Calculations on PbB₂SnO₆ in R3̄, no. 148 with HSEsol yield a calculated band-gap energy of 4.78 eV.
Calculations on LaYIr₂Zn in Pmmn, no. 59 with PBEsol yield a density of states N(E) averaged over approximately EF ± 0.4 eV of 0.582 states/eV per atom.
With PET-OMat-S (machine-learned potential), we obtain for Pt₃Ge in I4/mcm, no. 140 (at p = 9 GPa) an atomic volume of 15.0 A^3/atom.
With PBEsol, we obtain for scheelite-type BaWO₄ (initial space group C2/c) a ν (Hill average) of 0.324, a polycrystalline longitudinal elastic wave velocity vl of 3.859 km s⁻¹, an aggregate shear-wave velocity VS of 1.971 km s⁻¹ and a Debye characteristic temperature from elastic data of 258.5 K.